Q: What does vdW-DF-cx give for ordered NiAl0.5In2.5 in #10 (remark: doubtful: the cell and its end members may not have kept one structure)?
A: The E_mix (ref. NiAl3 and NiIn3, both R-3m) is 84.88 meV per atom.